First-principles data

crystal	space group	system	method	remark	result
Ti2ZnGa	P4/mmm	-	DFT-PBEsol	-	density of states within about 0.2 eV of the Fermi level 0.915 states/eV per atom; mean Fermi velocity 2.600 10⁵ m/s; shear modulus (Hill average) 57.27 GPa; Young's modulus (Hill average) 149.4 GPa; elastic constant C11 184.0 GPa; elastic constant C12 80.93 GPa
Ag1 Cu2 Pd1	P4/mmm, #123	-	hybrid DFT (HSE06)	-	density of states within about 0.2 eV of the Fermi level 0.217 states/eV per atom; mean Fermi velocity 10.23 10⁵ m/s; shear modulus (Hill average) 36.53 GPa; Young's modulus (Hill average) 99.99 GPa; elastic constant C11 182.2 GPa; elastic constant C12 82.50 GPa
Al6 Fe1 Ge2	P-62m, #189	-	LDA (VWN)	-	density of states within about 0.2 eV of the Fermi level 0.287 states/eV per atom
Hf2 P1 Si1 Te2	P-4m2, #115	-	hybrid DFT (HSE06)	-	density of states within about 0.2 eV of the Fermi level 0.191 states/eV per atom
NiPtCuAl3	Pmm2	at 2.5 GPa	DFT (LDA)	-	density of states within about 0.2 eV of the Fermi level 0.425 states/eV per atom
Au2Ag2Ga	P4/mbm	-	DFT (r2SCAN)	-	density of states within about 0.2 eV of the Fermi level 0.301 states/eV per atom
Ga1 Mn1 Ta1	I4mm, #107	-	DFT (r2SCAN)	-	density of states within about 0.2 eV of the Fermi level 0.693 states/eV per atom; mean Fermi velocity 2.911 10⁵ m/s; spin polarisation near the Fermi level -22.24 %; largest spin moment on one atom 2.672 μB
Zr2PtIr3Si4	P-4m2	on the lattice of Zr2PtNi3Si4	AM05	-	density of states within about 0.2 eV of the Fermi level 0.345 states/eV per atom
Ti4MoCo	Cmmm	-	hybrid DFT (HSE06)	-	density of states within about 0.2 eV of the Fermi level 0.855 states/eV per atom
Li7 Pt1	Fm-3m, #225	biaxially strained by +1% in the (001) plane	DFT (LDA)	doubtful: the k-mesh, or the interpolation on it, may be too coarse	density of states within about 0.2 eV of the Fermi level 0.344 states/eV per atom
Mo1 Ta2 Te6	P-6m2, #187	-	DFT (r2SCAN)	-	density of states within about 0.2 eV of the Fermi level 0.566 states/eV per atom
lead telluride	Pm-3m, #221	at 1.5 gigapascals	BEEF-vdW	-	density of states within about 0.2 eV of the Fermi level 0.610 states/eV per atom; mean Fermi velocity 5.742 10⁵ m/s
B19 WIr	Pmma, #51	[001] axis strained by +2.4%, remaining dimensions unchanged	r²SCAN+D3(BJ)	-	density of states within about 0.2 eV of the Fermi level 0.639 states/eV per atom; energy relative to the unstrained cell 15.82 meV/atom; uniaxial stress, positive in tension 14.04 GPa
Ag1 Co4 Ni1	P-6m2, #187	-	r²SCAN+SOC	-	density of states within about 0.2 eV of the Fermi level 0.567 states/eV per atom; largest spin moment on one atom 1.879 μB; largest orbital moment on one atom, in size 0.085 μB
Nb5Se2	I4/mmm	on the lattice of Nb5Te2	mBEEF	-	density of states within about 0.2 eV of the Fermi level 0.885 states/eV per atom
Fe1 Ni3 Pd3 Pt1	Pmm2, #25	-	DFT (LDA)	-	density of states within about 0.2 eV of the Fermi level 1.293 states/eV per atom; spin polarisation near the Fermi level -49.33 %; largest spin moment on one atom 2.993 μB
ErNiAs	F-43m	-	N12	-	density of states within about 0.2 eV of the Fermi level 2.596 states/eV per atom; mean Fermi velocity 0.586 10⁵ m/s; spin polarisation near the Fermi level -90.97 %; largest spin moment on one atom 2.542 μB
Ge1 Re1	P2_13, #198	-	DFT (LDA)	-	density of states within about 0.2 eV of the Fermi level 0.710 states/eV per atom
Co5 Cu1 Pt1	I4mm, #107	-	DFT (r2SCAN)	-	density of states within about 0.2 eV of the Fermi level 0.725 states/eV per atom; spin polarisation near the Fermi level -59.65 %; largest spin moment on one atom 1.962 μB
Cu2 Ge2 S1 Se3	Cmmm, #65	-	DFT-PBEsol	-	density of states within about 0.2 eV of the Fermi level 0.490 states/eV per atom
Ca2Ni3CuSiGe	P3m1	-	r²SCAN+rVV10	-	density of states within about 0.2 eV of the Fermi level 0.486 states/eV per atom
Ag1 Cu4 Dy1	F-43m, #216	-	PBEsol+SOC	-	density of states within about 0.2 eV of the Fermi level 1.466 states/eV per atom; largest spin moment on one atom 4.607 μB; largest orbital moment on one atom, in size 2.749 μB
C2 Cu1 N2 Se2	C2/m, #12	at 0.5 gigapascals	DFT (LDA)	-	density of states within about 0.2 eV of the Fermi level 0.336 states/eV per atom; largest spin moment on one atom 0.000 μB
C4 Ge3 Pb1	Pm, #6	-	v2-sregTM	-	density of states within about 0.2 eV of the Fermi level 0.266 states/eV per atom